Cd5NiO6 (C2/m, No. 12) by DFT-r2SCAN => mean bond length between the Cd site and its 6 nearest neighbours 2.344 Å
BaAg2TiF8 (P2/m), +1.5% biaxial strain in the (100) plane by PET-MAD-S 1.6 (machine-learned potential) => volume 16.1 Å³/atom
ZrNbSiC (P-6m2, No. 187) by PET-MAD-S 1.6 (machine-learned potential) => formation energy -0.76 eV/atom
Sc2FeCuCo4C2 (I4/mmm, No. 139) by SOGGA => bulk modulus K 226 GPa
ZnAl2SnO6 (P-3m1, No. 164), +1.6% (0001) biaxial strain by MACE-MPA-0+D3(BJ) (machine-learned potential) => volume 11.3 Å³/atom
CaZn (Pm-3m, No. 221) by DFT-PBEsol => crystallographic density Dx 3.717 g/cm^3, mean nearest-neighbour (NN) spacing 3.128 Å, cell length a 3.612 Å, mean bond length between the Ca site and its 8 nearest neighbours 3.128 Å; vs experimental value: CaZn (CrB type, Cmcm): density 3.23 g/cm³ (X-ray density, X-ray diffraction)
WVN (C2/m, No. 12) by DFT-HSE06 => computed energy band gap 0.00 eV
InGaB2Sb4 (Amm2, No. 38) by PET-OMat-S (machine-learned potential) => volume 25.2 Å³/atom